Simulation summary

Task: estimate the r2SCAN+rVV10 result for the (110) surface of V3Ir (space group Fm-3m) (4.2 Å film).
Answer: E<sub>surf</sub> 3.13 J m-2

Q: What does r2SCAN+SOC give for the (111) surface of TaH<sub>2</sub> (space group Fm-3m, No. 225) (15.6 Å thick film)?
A: The E<sub>surf</sub> is 1.04 J m-2.

Q: What does PBEsol give for the (100) surface of TiMoVO<sub>6</sub> (space group P4<sub>2</sub>nm, No. 102) (7.0 Å thick film) (remark: doubtful)?
A: The E<sub>surf</sub> is 0.93 J m-2.

Task: estimate the r2SCAN result for the (010) surface of M'-YbTaO<sub>4</sub> (5.3 Å thick film).
Answer: E<sub>surf</sub> 0.75 J m-2

Task: estimate the HISS result for the (10-10) surface of Ca<sub>2</sub>Cu<sub>3</sub>Ga (space group P6<sub>3</sub>/mmc, No. 194) (9.2 Å thick film) (remark: doubtful: it includes the strain energy of another functional's geometry).
Answer: E<sub>surf</sub> 0.69 J m-2

Task: estimate the r2SCAN result for the (11-20) surface of BaPdO<sub>3</sub> (space group P6<sub>3</sub>mc, No. 186) (5.7 Å thick film).
Answer: E<sub>surf</sub> 0.78 J m-2

Q: What does HSE06 give for the (100) surface of K2SnBr4 (space group C2/m) (12.4 Å film)?
A: The E<sub>surf</sub> is 0.08 J m-2.

Q: What does optB88-vdW give for the (100) surface of Hf<sub>2</sub>ZrCN<sub>2</sub> (space group Immm, No. 71) (9.7 Å thick film) (remark: doubtful: it includes the strain energy of another functional's geometry)?
A: The E<sub>surf</sub> is 3.36 J m-2.

Q: What does PET-OMAD-S (machine-learned potential) give for the (11-20) surface of RbNbCl<sub>6</sub> (space group R-3m, No. 166) (9.6 Å thick film)?
A: The E<sub>surf</sub> is 0.02 J m-2.

Task: estimate the HSE06 result for the (110) surface of Y<sub>3</sub>Cu<sub>2</sub> (space group Cmmm, No. 65) (8.5 Å thick film) (remark: doubtful: it includes the strain energy of another functional's geometry).
Answer: E<sub>surf</sub> 1.24 J m-2

Task: estimate the PBEsol result for the (311) surface of L12 MnPt3 (space group Pm-3m) (4.7 Å film).
Answer: E<sub>surf</sub> 2.35 J m-2

Task: estimate the PBEsol result for the (001) surface of La<sub>5</sub>YIn<sub>6</sub> (space group Immm, No. 71) (8.2 Å thick film).
Answer: E<sub>surf</sub> 0.91 J m-2

Task: estimate the HSE06 result for the (110) surface of Rh3Cu7 (space group C2/m) (3.5 Å film) (remark: doubtful: it includes the strain energy of another functional's geometry).
Answer: E<sub>surf</sub> 1.79 J m-2

Task: estimate the HSE06 result for the (100) surface of Nb6WRh (space group I4/mmm) (6.8 Å film) (remark: doubtful: it includes the strain energy of another functional's geometry).
Answer: E<sub>surf</sub> 2.67 J m-2

Task: estimate the BLYP result for the (110) surface of Ti4NbRu5 (space group P4/mmm) (6.5 Å film) (remark: doubtful: it includes the strain energy of another functional's geometry).
Answer: E<sub>surf</sub> 1.94 J m-2

Q: What does r2SCAN+rVV10 give for the (010) surface of ScCoP (space group Pnma, No. 62) (9.3 Å thick film)?
A: The E<sub>surf</sub> is 2.41 J m-2.

Q: What does HSE06 give for the (110) surface of Mn<sub>2</sub>AlSi (space group P4/mmm, No. 123) (4.1 Å thick film) (remark: doubtful: it includes the strain energy of another functional's geometry)?
A: The E<sub>surf</sub> is -0.05 J m-2.

Q: What does HISS give for the (100) surface of InTaO4 (space group Cmmm) (6.8 Å film) (remark: doubtful: it includes the strain energy of another functional's geometry)?
A: The E<sub>surf</sub> is 1.92 J m-2.

Q: What does LDA give for the (100) surface of Y<sub>2</sub>IrGe (space group P2<sub>1</sub>/m, No. 11) (10.7 Å thick film) (remark: doubtful: it includes the strain energy of another functional's geometry)?
A: The E<sub>surf</sub> is 1.27 J m-2.

Task: estimate the PET-OMAD-S (machine-learned potential) result for the (010) surface of CuPS (space group Pnma) (5.3 Å film).
Answer: E<sub>surf</sub> 0.48 J m-2

Q: What does r2SCAN give for the (100) surface of Fe<sub>2</sub>Pd<sub>3</sub>Ni (space group C2/m, No. 12) (3.9 Å thick film)?
A: The E<sub>surf</sub> is 1.87 J m-2.

Q: What does r2SCAN give for the (110) surface of Cs<sub>2</sub>NaTiF<sub>6</sub> (space group Fm-3m, No. 225) (9.3 Å thick film) (remark: doubtful: the reference from which the result counts may be unsound)?
A: The E<sub>surf</sub> is 0.26 J m-2.

Task: estimate the EAM (force field) result for the (10-10) surface of ordered TaW<sub>4.5</sub>Mo<sub>0.5</sub> (space group P-3m1, No. 164) (3.9 Å thick film).
Answer: E<sub>surf</sub> 2.91 J m-2

Task: estimate the r2SCAN result for the (100) surface of orthorhombic NiGe (space group Pnma, No. 62) (10.6 Å thick film).
Answer: E<sub>surf</sub> 1.97 J m-2